Simulation summary

unsupported (0001) film of hexagonal (P-3m1) La2O3, 6 cation layers thick, 1 substitutional Sc on La sites per 53 Å² cell, cation layer 2, no adsorbates, 2×2 in-plane supercell, hkl relative to a 3.9 Å × 3.9 Å × 6.1 Å cell | r2SCAN+rVV10 (remark: not checked against measurements) | ⟨ECoN⟩ of Sc: 4.9 | average bond length around scandium: 2.111 Å | ⟨q_Bader⟩ of Sc: 2.05 e | mean bond-vector change far from the dopant atoms: 0.05 Å
freestanding (10-10)-oriented film of wurtzite AlN (P63mc, 6 cation layers thick), dopants in the surface cation layer: 1 Sc for Al in a bare 3×2 cell of 92 Å² | r2SCAN+rVV10 (remark: not checked against measurements) | ⟨ECoN⟩ of Sc: 2.9 | average bond length around scandium: 2.006 Å | ⟨q_Bader⟩ of Sc: 1.86 e | mean bond-vector change far from the dopant atoms: 0.00 Å